Within r2SCAN+rVV10, Ac5GaTe8 (I-4) is found to have a ΔHf of -1.72 eV/atom. C6H14O9 (No. 15) was studied in r2SCAN+rVV10, where its ΔHf equals -0.41 eV/atom. ZnIn2Cl8 (C2/m) was studied in r2SCAN+rVV10, where its ΔHf equals -1.42 eV/atom. Within r2SCAN+rVV10, sodium barium scandium chloride (NaBaScCl6) (No. 163) is found to have a ΔHf of -2.57 eV/atom. Within r2SCAN+rVV10, C12H14Cl4N4O2Pt (No. 2) is found to have a ΔHf of -0.33 eV/atom. barium palladium copper silicide (BaPdCuSi2) (No. 119) was studied in r²SCAN, where its ΔHf equals -0.44 eV/atom. Within r2SCAN+rVV10, defect stannite ZnIn2Se4 is found to have a ΔHf of -0.74 eV/atom. Within r2SCAN+rVV10, plutonium hafnium bromide (PuHfBr6) (No. 12) is found to have a ΔHf of -1.66 eV/atom.